Calculated properties

crystal; theory; remark; log10 of the forward rate constant in s⁻¹ (200 °C); log10 of the forward rate constant in s⁻¹ (300 °C); log10 of the forward rate constant in s⁻¹ (400 °C); log10 of the backward rate constant in s⁻¹ (300 °C, per site at unit coverages)
dissociation of adsorbed CH2OH into adsorbed CHOH and H on Mo(321); harmonic transition-state theory on r²SCAN+rVV10//rev-vdW-DF2; the same calculation in rev-vdW-DF2 missed its lab check on barriers; 5.7; 6.9; 7.7; 5.4